Computed values

r²SCAN+rVV10 gives pyridine adsorbed on hydroxylated anatase TiO2(001), with 4.7 terminal OH per nm² (intact molecule, surface coverage 0.78 nm^-2) (remark: the real surface's reconstruction is left out) a net Bader charge on the adsorbate of 0.11 e and a vacuum level shift on adsorption of -0.87 eV.
ωB97M-V//ωB97X-D3(BJ) predicts that Ti(OH)<sub>3</sub>⁺ → OH⁺ + Ti(OH)<sub>2</sub> (gas phase) (remark: not checked against measurements) has a dissociation energy at 0 K of 10.57 eV.